Crystal  Symmetry  Case  Functional  Result
Cu1 Pt1 Sb1  Cmce  (001) slab, t$_{film}$ = 6.4 Å  HISS  density of states within about 0.2 eV of the Fermi level 0.368 states/eV per atom
Al1 Ti2  Pnma  (010) slab, t$_{film}$ = 9.0 Å  r2SCAN+D3(BJ)  density of states within about 0.2 eV of the Fermi level 1.125 states/eV per atom
B2 Rh2 Sr1  Fddd  (010) slab, t$_{film}$ = 7.0 Å  r²SCAN  density of states within about 0.2 eV of the Fermi level 0.379 states/eV per atom
Mg1 Ni2 Sb1  Fm-3m  -  r2SCAN+rVV10  density of states within about 0.2 eV of the Fermi level 0.398 states/eV per atom; mean Fermi velocity 6.641 10⁵ m/s